Calculated properties

crystal; space group; case; observed; method; formation energy per atom [eV per atom]
La2YScO6; R3; -; -; DFT-r2SCAN; -3.76
LaAuOTe; No. 129; -; -; r2SCAN+rVV10; -2.00
ZrSe2S; No. 11; -; -; DFT-r2SCAN; -1.28
Eu2RhPd2Si3; Amm2; -; -; DFT-r2SCAN; -0.90
LiRh; No. 187; -; -; DFT-r2SCAN; -0.17
K7NbSiSe8; P-4; -; -; DFT-r2SCAN; -1.23
Tl2MgO4; No. 91; -; -; DFT-r2SCAN; -1.39
Ta3ReS6; No. 182; -; -; DFT-r2SCAN; -0.89
Tm(SeO3)Br; No. 11; -; -; DFT-r2SCAN; -2.11
Fe2NiBe3; No. 194; -; -; DFT-PBE; -0.23
K2NaCuO2; No. 136; -; -; DFT-PBE; -1.05
LaPdO3; No. 148; -; -; DFT-r2SCAN; -1.88
Rb3Na2Ni2F12; No. 8; -; -; r2SCAN+U; -2.50
Cs2TeI4Br2; No. 139; -; -; r2SCAN+rVV10; -1.05
MnCO3; R3; -; MnCO3 (R-3c): formation enthalpy -208.6 kcal/mol (crystalline, from calorimetric data); r2SCAN+U; -1.83
BaCrF6; No. 166; -; -; r2SCAN+rVV10; -3.44
Ag2HgSI2; C2221; -; -; DFT-r2SCAN; -0.28
Nd2MgSnO6; P21/c; -; -; DFT-r2SCAN; -3.04
RbKNb2O6; No. 8; -; -; r2SCANh; -2.74
U4BC3; No. 12; -; -; DFT-r2SCAN; -0.35
TlCu2Br3; No. 9; -; -; r2SCAN+rVV10; -0.49
BiB3S6; P63/m; -; -; HSE06+D3; -0.40
LiRhSe2; No. 164; -; -; DFT-PBEsol; -0.76
HoScO2Cl2; No. 11; -; -; r2SCAN+rVV10; -3.40
HfNiSn; No. 186; non-spin-polarized; -; DFT-r2SCAN; -0.56
Ba3NiFe2O9; No. 186; -; -; DFT-r2SCAN; -2.13
ZnCoCr4O8; No. 216; -; -; r2SCAN+U; -2.19
PbSnSe2; No. 31; -; -; r2SCAN+rVV10; -0.55
TlBi; No. 221; -; -; DFT-r2SCAN; 0.12
Ni2Mn2FeF10; No. 136; -; -; r2SCAN+U; -2.61
Tl2SnF6; Fm-3m; -; -; r2SCAN+rVV10; -2.45
CsPdAuCl6; F-43m; -; -; r2SCAN+rVV10; -0.92